Calculated properties

| Crystal | Theory | Formation energy [eV/atom] | measured |
|---|---|---|---|
| heazlewoodite-type Ni$_{3}$Se$_{2}$ | r2SCAN | -0.3 | formation enthalpy -179.5 kJ/mol (298.15 K, direct reaction calorimetry) |